formula; space group; method; remark; highest zone-center phonon frequency [cm⁻¹]
GeSbTe; Pnna, orthorhombic; r2SCAN+rVV10; without LO-TO splitting; 262
CoGe; Pnma, orthorhombic; r²SCAN; without LO-TO splitting; 301
CoBiBa2O5; Cmc2_1, orthorhombic; r2SCAN+U; "has imaginary modes; without LO-TO splitting"; 640
CrBa2S4; Pnma, orthorhombic; r2SCAN+rVV10; without LO-TO splitting; 480
Pb2Se5; P1; r2SCAN+rVV10; without LO-TO splitting; 250
ZrAl2Er2Ba5O13; P6_3/mmc, hexagonal; r²SCAN; "has imaginary modes; without LO-TO splitting"; 1017
BiZnLaO; P4/nmm, tetragonal; r²SCAN; without LO-TO splitting; 370
Al2MnTe4; I-42m, tetragonal; r2SCAN+rVV10; without LO-TO splitting; 355
Ni2Ta4N; Fd-3m, cubic; r²SCAN; without LO-TO splitting; 611
MnMg2F6; P-31m, trigonal; r2SCAN+U; without LO-TO splitting; 474
Co5Nb4As5; I-4, tetragonal; r²SCAN; without LO-TO splitting; 304
MnZn2S3; Cc, monoclinic; r²SCAN; without LO-TO splitting; 329
Pt3MnO6; Cmmm, orthorhombic; r2SCAN+U; without LO-TO splitting; 714
Ca2Li2Si2O7; P6_122, hexagonal; r²SCAN; without LO-TO splitting; 994
C14H10MnN6Ni; C2/m; r2SCAN+rVV10; "has imaginary modes; without LO-TO splitting"; 3194
Ge2Te2S; Cmc2_1, orthorhombic; r2SCAN+rVV10; "has imaginary modes; without LO-TO splitting"; 287